r²SCAN+rVV10 gives a (010) slab of copper cadmium indium selenide Cu2CdIn2Se5 in Cm, monoclinic a γ_surf of 0.57 J/m2.